DFT results

crystal, case, theory, remark, BE(F 1s) relative to E_vac of the surface prior to adsorption (single-line experimental calibration) [eV]
fluorinated monoclinic HfO2(-111) surface (18.3 F/nm²), "F atom (bonded to H, and to Hf of the surface; donating an H bond to F) of intact adsorbed HF, coverage 0.76 per nm²", r2SCAN ΔSCF on r2SCAN+rVV10 geometries, "its lab check passed, but had no case like this; the surface is metastable, as it has a lower form; a bond of the surface opens", 693.69